- elementary step Ru(CO)$_{2}$* → Ru(CO)* + CO* on Ru(0001) in the presence of 7.9 preadsorbed CO per nm², slab cell with a surface area of 1.02 nm²: harmonic transition-state theory on rev-vdW-DF2 (remark: this method missed its lab check on clean surfaces' barriers; an adsorbed state may be short-lived; the barrier may be too high, as the path starts above the reactants' lowest state) log10 of the forward rate coefficient in s⁻¹ at 200 °C 3.8, log10 of the forward rate coefficient in s⁻¹ at 300 °C 5.3, log10 of the forward rate coefficient in s⁻¹ at 400 °C 6.4, log₁₀(k_−1/s⁻¹), reverse step, per site with θ = 1 for each reacting adsorbate, T = 300 °C 6.2
- surface reaction SiF$_{2}$_ads → SiF_ads + F_ads on single-crystal Mo(110): harmonic transition-state theory on r2SCAN+rVV10//rev-vdW-DF2 (remark: the same calculation in rev-vdW-DF2 missed its lab check on barriers) log10 of the forward rate coefficient in s⁻¹ at 200 °C 8.8, log10 of the forward rate coefficient in s⁻¹ at 300 °C 9.5, log10 of the forward rate coefficient in s⁻¹ at 400 °C 9.9, log₁₀(k_−1/s⁻¹), reverse step, per site with θ = 1 for each reacting adsorbate, T = 300 °C 4.8, log10 of the reactive sticking coefficient at 300 °C 0.0